Compound; System; Method; Wiberg bond index of the Si–P bond to the leaving group; IAO charge on the central Si atom [e]; Partial charge on the leaving phosphorus from intrinsic atomic orbital analysis [e]
second transition state in the aqueous cleavage of the Si-P bond of SiF3-PH2 (a cluster model of phosphorus-doped silicon) by OH⁻; "3 further explicit waters, etchant at 1 mol/L, associative path; at this point: Si-P breaks"; ωB97M-V/SMD//B3LYP-D4; 0.12; 2.08; -0.68